DFT results

In the lab, PbSe (halite, Fm-3m) at ambient pressure shows a band gap of 0.26 eV (298 K). Calculations on lead(II) selenide (PbSe) (Fm-3m) (at 4 GPa) with r2SCAN yield a computed band gap of 0.49 eV.
Calculations on Ba2Bi2O5 (barium bismuth oxide) (P21/c) with PBEsol yield a computed band gap of 1.91 eV.
Calculations on GeIn2S2Te2 (I-4m2) (on the lattice of GeBi2S2Te2) with PBE yield a computed band gap of 0.00 eV.
With GW (G0W0@LDA), we obtain for barium hydride iodide (BaHI) (P4/nmm) (+2.25% shear strain between [100] and [001]) a computed band gap of 3.79 eV.
With HSE03, we obtain for InSbSe2Te (R3m) (on the lattice of BiSbSe2Te) a computed band gap of 0.66 eV.
Experimentally, AlP (F-43m) at ambient pressure has a band gap of 2.45 eV (300 K). With GW (G0W0@PBE), we obtain for wurtzite aluminium phosphide (P63mc) (at 4 GPa) a computed band gap of 2.73 eV.
When Ga0.75Al0.25As (alloy, F-43m) is measured, the band gap is 1.81 eV (film, 300 K, direct, reflectivity). Calculations on ordered Ga0.75Al0.25As (Amm2) (+2.25% shear strain between [100] and [010]) with HSE06 yield a computed band gap of 1.30 eV.
Calculations on NbMoCN (Pmn21) with PBEsol yield a computed band gap of 0.00 eV.